First-principles data

a collision-limit estimate on r2SCAN-D4//PBE0-D3(BJ) predicts that the gas-phase reaction SnF3Cl → SnF3 + Cl (remark: not checked against measurements) has an upper bound on log10(k∞/s⁻¹) at 200 °C of -20.9, an upper bound on log10(k∞/s⁻¹) at 300 °C of -14.3 and an upper bound on log10(k∞/s⁻¹) at 400 °C of -9.7. ωB97M-V//ωB97X-D3(BJ) gives the gas-phase dissociation InCl2(NEt2)⁺ → InCl(NEt2)⁺ + Cl (remark: not checked against measurements; the ion is at best metastable) a fragmentation energy at 0 K of 2.88 eV. r2SCAN+rVV10 gives wz-Ga0.75Sc0.25N with a cation-site Lu concentration of 2.08% (stress-free, one quasi-random Ga35Sc12LuN48 cell, single domain) (remark: not checked against measurements) a piezoelectric stress coefficient e33 of 1.57 C m⁻², a piezoelectric stress coefficient e31 of -0.53 C m⁻², a piezoelectric stress coefficient e15 of -0.28 C m⁻² and an e31,f of -1.26 C m⁻². LAK on r2SCAN geometries gives an In atom (neighbours O at 2.07, 2.08, 2.11, 2.16 and 2.24 Å; nearest metal Zn at 3.12 Å; 3.38 Å from the defect) at interstitial H (charge 0; as H on metal; nearest metals In at 1.9 Å, Ga at 2.5 Å, In at 3.0 Å, Zn at 3.2 Å and In at 3.3 Å) in amorphous multicomponent oxide with In, Ga and Zn cations in a mole ratio of 2:1:1 (remark: a learned potential made the glass; the structure isn't a minimum in HSE06; the isotropic part lacks core polarization; this form is never the stable one in HSE06) an A_iso(¹¹⁵In) of -53.2 MHz, a smallest-magnitude principal value of the ¹¹⁵In hyperfine tensor of -52.6 MHz, a ¹¹⁵In HFCC (intermediate-magnitude principal component) of -53.1 MHz and a principal ¹¹⁵In hyperfine coupling constant of greatest magnitude of -53.9 MHz.